tetragonal V5CoSi2 (P-4m2, #115)
functional: PET-OMat-S (machine-learned potential)
volume: 12.6 Å³/atom